We ran DFT-HSE06 on F on O's site next to Sr on La's site in hexagonal La2O3 [P-3m1] (in its lowest form at each charge) (remark: the pair may not be bound; not checked against measurements) and found that its ΔV_rel (q = -2, EF = EV) is 7.6 Å³, its relaxation volume in charge state -2 with the Fermi level at the conduction band minimum is 5.9 Å³, its rate of change of the formation energy with equibiaxial tensile strain in (001), charge -2, Fermi level at the top of the valence band is -147 meV/%, its lowest slope of formation energy vs. tensile strain among defect orientations, uniaxial stress along [100], charge -2, Fermi level at the valence band maximum is -26 meV/% and its formation energy change per unit tensile strain under [100] uniaxial stress, highest value over orientations, q = -2, EF at the valence band maximum is -24 meV/%.
When an O atom (bonded to 2 In and 1 Ga; to 2 In and 2 Ga without the defect; 2.18 Å from the defect) at an O vacancy (charge +2; the missing O was bonded to 1 In and 2 Ga; nearest metals In at 1.9 Å, Ga at 2.2 Å, Ga at 2.7 Å, Ga at 3.4 Å and Ga at 3.5 Å) in amorphous In-Ga-Zn oxide (In:Ga:Zn = 3:2:1) is calculated with HSE06 on r²SCAN geometries (remark: such values missed their lab check; a learned potential made the glass; includes a lasting rearrangement of the glass), the nuclear quadrupole coupling constant C_Q of ¹⁷O is 4.60 MHz.
When the reaction N2O* → N2* + O* on Ir(111) precovered with 3.1 acac per nm² (1.61 nm² cell, acac: acetylacetonate) is calculated with RPBE//rev-vdW-DF2 (remark: the layer has a lower arrangement that the search missed; the search may have missed a lower arrangement of the layer; the clean surface's cell may differ in width), the coverage-induced shift of the transition-state energy from its clean-surface value, both relative to the gas phase is 0.42 eV.
We ran r²SCAN+rVV10 on a free-standing (101) slab of tetragonal (P42/nmc) Hf0.5Zr0.5O2 with 6 cation layers (indexed on a 3.6 × 3.6 × 5.2 Å cell, Hf and Zr in alternate planes, bare, doped with 1 Si for Hf per 45 Å² cell, dopants in the outermost cation layer) (remark: this method missed its lab check; the doped film is only metastable) and found that its seg. energy vs. mid-slab position (negative = favourable) is -0.179 eV per Si.
When a free-standing (101) film of 6 cation layers cut from tetragonal (P42/nmc) HfO2 (indexed on a 3.6 × 3.6 × 5.2 Å cell, with 2 H2O taken up on each face, doped with 2 Al for Hf and 1 O vacancy per 45 Å² cell, dopants in the outermost cation layer at the face with the lower vacuum level before doping) is calculated with PBEsol on r²SCAN+rVV10 geometries (remark: not checked against measurements; includes the doped film's leaving its phase), the energy to dissolve Al from α-alumina, with the displaced host cations forming monoclinic HfO2 is 0.107 eV per Al.
When substitutional nitrogen (N_O) near the interface in an amorphous Al2O3-on-InGaZnO4 stack, both layers amorphous (6.6 Å into the amorphous InGaZnO4 from interface 2, at a site bonded to 2 Ga + 1 In + 1 Zn) is calculated with DFT-HSE06 (remark: one site in one model; this method missed its lab check), the a_iso (14N, atom with the most spin, q = +3) is 15.3 MHz.
We ran r²SCAN+rVV10 on a Si dangling bond (backed by two Si and one Ge, a centre of the Pb family) near the interface of SiO2/Si0.75Ge0.25(001) interface with the Si0.75Ge0.25 strained to Si (0.9 Å into the Si0.75Ge0.25 from interface 1, total charge 0, reaction: Si-F + H2O → Si-OH + HF) (remark: one path at one site in one model; the reactants have a lower arrangement; not checked against measurements) and found that its energy of the initial state with respect to a lone neutral passivated site and a free H2O molecule is -0.25 eV.
We ran DFT-PBEsol on the band of the O-H stretch of OH bonded to two Al (the lower in wavenumber of 2 such; one mode per cell) at the reacting site before the step O-H* + RuCp2 → O-Ru(C5H5)* + CpH on hydroxylated α-Al2O3(0001), with 15.3 bridging OH per nm² (1.4 nm² cell) (remark: not checked against measurements) and found that its out-of-plane IR intensity per cell is 6.8 km/mol.
When a niobium substitutional on vanadium (Nb_V) in vanadium(III) nitride [P-6m2, hexagonal] (rich limits set by the pure elements or spontaneous vacancies, ignoring other compounds) is calculated with PBEsol on r²SCAN geometries (remark: not checked against measurements), the solution energy of Nb under V-rich conditions, relative to bulk Nb is 0.72 eV and the solution energy of Nb under N-rich conditions, relative to bulk Nb is -2.04 eV.
When the aqueous cleavage of the Si-Si bond of SiH3-SiH3 (a cluster model of silicon) by NH3 (3 further explicit waters, etchant at 1 mol/L, direct path with no adduct) is calculated with DLPNO-CCSD(T)/CBS//B3LYP-D4 plus ωB97M-V/SMD solvation (remark: this method missed its lab check; no saddle was found, so a constrained structure stands in for it), the ΔG of TS2 vs. separated reactants (Si–O formation, 25 °C) is 151.4 kJ/mol.
When an unsupported (110) slab of rutile SnO2 (space group P42/mnm) containing 6 cation layers (2×1 cell, bare, doped with 2 Ga for Sn and 1 O vacancy per 43 Å² cell, dopants in the second cation layer) is calculated with r²SCAN+rVV10 (remark: this method missed its lab check), the Ga segregation energy relative to the film center, negative when favorable is 0.035 eV per Ga.
We ran DFT-HSE06 on an O vacancy near the Al2O3/In-terminated InP(001) interface (4.6 Å into the amorphous Al2O3 from interface 1, the upper cation-terminated (001) face of InP against Al2O3, at a site bonded to 3 Al) (remark: one site in one model; a charge may be bound only by the small cell; this method missed its lab check) and found that its a_iso (27Al, atom with the most spin, q = +1) is 1125.3 MHz.